Computed values

Within r²SCAN+rVV10, a two-dimensional (2D) nanosheet of Bi2SSe2 (R-3m) (number of layers: 1) is found to have an ionization potential (IP) of 6.25 eV.

Within BLYP, the (110) facet of ScHfCo2 (Fm-3m) (8.9 Å thin film) (remark: doubtful: it includes the strain energy of another functional's geometry) is found to have a specific surface energy of 1.45 J m-2.

Within DFT (LDA), Sc2InGa3Al6P12 (P1) is found to have a calculated density of 3.112 g/cm³, a mean NN distance of 2.361 Å, a cell length a of 7.478 Å, a unit cell dimension b of 7.832 Å, a lattice parameter c of 10.03 Å and an In–neighbour distance averaged over the 4 closest atoms of 2.496 Å.

Cd4SeS3 (P-43m) was studied in DFT-r2SCAN, where its average volume per atom equals 26.3 A^3/atom.

Within DFT-PBEsol, a neutral N self-interstitial (N_i) in VMoN2 (P-6m2) (supercell of 32 atoms) is found to have a largest displacement of a host atom of 0.605 Å.

Within DFT-PBEsol, the neutral Mg vacancy (V_Mg) (site 3 of 3) in Mg6ZnO7 (C2/m) (supercell of 42 atoms) is found to have a mean radial shift ⟨Δr⟩ of the defect's first neighbours (negative if inward) of 0.141 Å and a largest displacement of a host atom of 0.188 Å.

delafossite PdCoO2 was studied in DFT-PBEsol, where its average volume per atom equals 10.1 A^3/atom.

Hf2ZrC2N (P2/m) was studied in DFT-PBEsol, where its calculated density equals 11.12 g/cm³, its mean NN distance equals 2.275 Å, its cell length a equals 5.620 Å, its unit cell dimension b equals 3.247 Å, its lattice parameter c equals 7.958 Å and its β (conventional cell) equals 90.02 °.

La2ThIr3Cd3 (Amm2) was studied in DFT-PBEsol, where its average volume per atom equals 22.1 A^3/atom.

Within PBE+D3, a neutral Te-on-Ga antisite (site 3 of 3) in a sheet of GaTe (36-atom cell) (remark: doubtful) is found to have an ionization potential (IP) of 4.67 eV.

A two-dimensional (2D) nanosheet of WS2 was studied in DFT-PBEsol, where its work function equals 5.72 eV.

Within DFT-PBE, the (100) facet of RuCuAl4 (I422) (6.0 Å thin film) is found to have a mean NN distance of 2.514 Å, a film thickness measured between the outermost atomic centers of 4.740 Å and a minimum distance between any two atoms of 2.496 Å.

Within PBE+D3(BJ), SnGe (F-43m) (remark: doubtful) is found to have a density of states within about 0.2 eV of the Fermi energy of 0.042 states/eV per atom.

Within DFT-PBEsol, Hg-site Au (Au_Hg) in CsCl-type LiHg (Pm-3m) (1/16 substitution) is found to have a density of states within about 0.4 eV of the Fermi energy of 0.296 states/eV per atom.

A two-dimensional (2D) nanosheet of Sn3GeS2Se6 was studied in DFT-r2SCAN (remark: doubtful: it includes the strain energy of another functional's geometry), where its formation energy equals -0.35 eV/atom.

The (001) facet of MoNi (P4/nmm) (10.9 Å thin film) was studied in EAM (force field), where its specific surface energy equals 2.73 J m-2.